DFT results

Compound; Symmetry; Case; Theory; Remark; EA − EV for N [eV]; Deepest defect level measured from the nearest band edge [eV]
Be4TeSe3; Pmn21; N on Se's site; a hydrogen-like model (on r2SCAN+rVV10's band mass); a hydrogen-like estimate; 0.12; 0.12
Mg₄Te₂SeS; I4̄2m; nitrogen at the tellurium position; r2SCAN+rVV10, against HSE06's band edges; -; 0.62; 0.62